First-principles data

| Compound | Space group | Method | Result |
|---|---|---|---|
| Al5Co | I4/mcm | DFT-PBEsol | phonon-limited resistivity at 300 K 33.5 μΩ cm |
| V3HfSi2C2 | P3m1 | r2SCAN+SOC | density of states within about 0.2 eV of the Fermi level 0.484 states/eV per atom |